Simulation summary

In2Al3GaP4As2 (C2); r²SCAN (remark: doubtful); conduction-band effective mass: 0.32 m0